Crystal, Space group, Functional, Plasma frequency [eV], Rms Fermi velocity [×10⁵ m/s], Resistivity times mean free path [×10⁻¹⁶ Ω m²], Lowest plasma frequency [eV], Highest plasma frequency [eV], Resistivity times mean free path along best axis [×10⁻¹⁶ Ω m²]
Ca4AuInPb2, R-3m, DFT (r2SCAN), 1.33, 4.45, 143, 1.24, 1.37, 136